Calculated properties

DFT (r2SCAN) gives CdSe(000-1) contacted by Sc₃Si₅ an interfacial energy of -0.51 J m⁻².
DFT (r2SCAN) gives NbSi2 on SiGe(001) an interfacial energy of 1.56 J m⁻².
DFT (r2SCAN) predicts that Si(110) contacted by RhTe₂ has an interfacial energy of 0.41 J m⁻².
DFT (r2SCAN) gives GaN(10-10) contacted by NiGe an interfacial energy of 1.52 J m⁻².
DFT (r2SCAN) gives 4H-SiC(000-1) contacted by YZn₃ an interfacial energy of 1.41 J m⁻².
DFT (r2SCAN) predicts that 4H-SiC(0001) contacted by MgLa has an interfacial energy of 0.99 J m⁻².
DFT (r2SCAN) gives Y3Si5 on Si(001), with segregated W an interfacial energy of 1.22 J m⁻².
DFT (r2SCAN) gives 4H-SiC(0001) contacted by SrGe an interfacial energy of 1.95 J m⁻².
DFT (r2SCAN) predicts that Si(111) contacted by ErSi, with Se segregated at the interface has an interfacial energy of 0.46 J m⁻².
DFT (r2SCAN) predicts that InAlP₂(001) contacted by Ni₃B has an interfacial energy of 0.54 J m⁻².
DFT (r2SCAN) predicts that NbS on GaAs(110) has an interfacial energy of 0.27 J m⁻².
DFT (r2SCAN) predicts that SiGe(110) contacted by Zr₂Rh has an interfacial energy of -0.52 J m⁻².